Calculated properties

formula & space group & method & highest magnetic moment on any atom [Bohr magnetons] & spontaneous magnetization [T] & absolute DOS spin polarization at E$_{F}$ [%] \\
\hline
orthorhombic Ca$_{3}$Co$_{7}$Ni$_{2}$B$_{6}$ & Cmmm, No. 65 & r2SCAN & 0.60 & 0.00 & 0.0 \\